First-principles data

1. orthorhombic PtSi (110) surface (Pnma), 7.6-Å-thick slab: HISS (remark: doubtful: it includes the strain energy of another functional's geometry) surface formation energy 1.64 J/m²
2. ordered CdSe0.125Te0.875 (P3m1), bismuth-for-tellurium substitution (Bi(Te)) (site 1 of 7), on 1 of 21 sublattice sites: r2SCAN energy of substitution 2.12 eV
3. BeZnS2 (Cm): PBEsol mean clamped-ion dielectric constant 5.713, orientationally averaged refractive index in the long-wavelength limit 2.390
4. AgIn5 (I4/mcm), cadmium-for-indium substitution (Cd(In)) (9-fold site), on 1 of 20 sublattice sites: HSE06 density of states within about 0.4 eV of the Fermi energy 0.315 states/eV per atom
5. TlCdSbBr6 (11-20) surface (P312), 10.7-Å-thick slab: PBEsol ionisation energy 6.48 eV
6. MgSc2Au4In (R-3m), (11-20) surface, 7.0 Å film: r²SCAN+SOC E_vac − EF 4.07 eV
7. Y2NiAs2 (P63/mmc): PET-OMat-S (machine-learned potential) (remark: without LO-TO splitting) ω_max(Γ) 250 cm⁻¹
8. Ag3Cu2 (101) surface (P4/nmm), 11.2-Å-thick slab: r²SCAN+D3(BJ)-ATM density of states within about 0.2 eV of the Fermi energy 0.272 states/eV per atom
9. Zr8N2O (C2/m), neutral zirconium-site vacancy (V(Zr)) (12-fold site), relative to the pure elements, supercell of 33 atoms: HSE06 (remark: doubtful: it includes the strain energy of another functional's geometry) defect formation enthalpy ΔHf 2.93 eV
10. orthorhombic YCrO3 (001) surface, 7.8-Å-thick slab: PBEsol (remark: not the ground state) maximum site-projected spin moment 2.234 μB
11. Ga2Al5N7 (001) surface (C2/m), 12.8-Å-thick slab: HSE06 ionisation energy 5.67 eV
12. HfCuZn (P31m), Pd substituting for Cu (next to 6 Hf and 3 Zn), 1 in 9: r2SCAN density of states within about 0.4 eV of the Fermi energy 0.552 states/eV per atom
13. Hf4C2AsS (11-20) surface (P-6m2), 6.7-Å-thick slab: PBEsol calculated bandgap energy 0.00 eV
14. W2B (I4/mcm), Re substituting for W, 1 in 16: r2SCAN energy of substitution 0.08 eV
15. alpha-Si3N4 (P31c), Re substituting for Si (site 1 of 2), 1 in 12: PBEsol calculated energy separation between the highest filled and lowest empty states 0.151 eV
16. Au2Zn2In (I4/mmm), (100) surface, 9.2 Å film: r²SCAN+D3(BJ)+SOC E_vac − EF 4.30 eV
17. Ru2Si (C2/m), neutral Ru-on-Si antisite, 36-atom cell, Si-rich: PBEsol defect formation enthalpy ΔHf 3.69 eV
18. Fe3CoNi3 (11-20) surface (R3m), 6.2-Å-thick slab: r2SCAN magnetic moment 1.87 μB/atom
19. YAl3C3 (P63/mmc), tin-for-aluminum substitution (Sn(Al)) (3-fold site), on 1 of 18 sublattice sites: MACE-MPA-0+D3(BJ) (machine-learned potential) energy of substitution 2.48 eV
20. PdGeTe (P213), neutral germanium antisite on the tellurium site (Ge(Te)), periodic cell with 24 atoms: r²SCAN+rVV10 density of states within about 0.4 eV of the Fermi energy 0.340 states/eV per atom
21. Ba2MgAs2 (Ibam), carbon-for-arsenic substitution (C(As)), on 1 of 12 sublattice sites: r²SCAN+D3(BJ) calculated max. energy gap near EF 0.675 eV, calculated energy separation between the highest filled and lowest empty states 0.675 eV
22. In3Al4As4Sb3 (P1), neutral arsenic-site vacancy (V(As)) (site 3 of 4), relative to the pure elements, supercell of 42 atoms: PET-OMat-S (machine-learned potential) defect formation enthalpy ΔHf 2.42 eV
23. CaNb2O6 (C2/m): HSE06 cell parameter a 9.978 Å, lattice constant b 3.811 Å, c 7.245 Å, ρ_calc 4.312 g/cm3, avg. NN distance rNN 1.906 Å, conventional unit-cell parameter β 115.9 deg [expt.: CaNb2O6 (orthorhombic, Pbcn): density = 4.7 g/cm³ (single crystal, directly measured, not X-ray, direct density measurement)]
24. SnGe4O9 (C2), neutral tin self-interstitial (Sn(i)), periodic cell with 28 atoms: DD-r²SCANH calculated energy separation between the highest filled and lowest empty states 1.209 eV
25. HfZrVTe6 (R3): r²SCAN+D3(BJ) mean atomic volume 28.9 Å³/atom
26. double perovskite Sr2AlNbO6: DD-RSH-CAM calculated max. energy gap near EF 5.816 eV, calculated energy separation between the highest filled and lowest empty states 5.816 eV
27. MoOBr4 (I4), neutral O vacancy, 30-atom cell, from the pure elements: r²SCAN+rVV10 defect formation enthalpy ΔHf 2.97 eV
28. Ru2NiCu5 (11-20) surface (P3m1), 6.4-Å-thick slab: HSE06 calculated bandgap energy 0.00 eV
29. K2NaInP2 (C2/c), neutral potassium-site vacancy (V(K)), relative to the pure elements, supercell of 24 atoms: MACE-MPA-0 (machine-learned potential) defect formation enthalpy ΔHf 1.02 eV
30. ThZn4 (100) surface (I4/mmm), 6.3-Å-thick slab: r2SCAN surface formation energy 1.47 J/m²
31. Hf2Ta5C7 (R-3m): MACE-MPA-0 (machine-learned potential) bulk modulus 357 GPa
32. Pd2ZnIn (P4/mmm), cadmium-for-indium substitution (Cd(In)), on 1 of 8 sublattice sites: GAM density of states within about 0.4 eV of the Fermi energy 0.368 states/eV per atom